revTPSS run on Sn3Si4Ge7 (space group R3), Vac_Ge⁰ (site 2 of 3), 28-atom supercell (remark: doubtful: a label or description may not fit the structure that was computed) finished: net magnetic moment of the simulation cell (spin only) = 0.500 μ_B, max. atomic spin moment ms = 0.114 μ_B
SCAN+rVV10 run on Cs2AgNbSe4 (space group C2/c), I_Se, 1 of 16 replaced finished: net magnetic moment of the simulation cell (spin only) = 0.999 μ_B, max. atomic spin moment ms = 0.718 μ_B
r²SCAN run on CrPd14Te (space group P4/mmm), Te_Pd⁰ (site 1 of 5), 32-atom supercell (remark: doubtful) finished: net magnetic moment of the simulation cell (spin only) = 6.132 μ_B
TM run on Cs2PbCl6 (space group P-3), Vac_Cl⁰, 27-atom supercell finished: net magnetic moment of the simulation cell (spin only) = 1 μ_B, max. atomic spin moment ms = 0.206 μ_B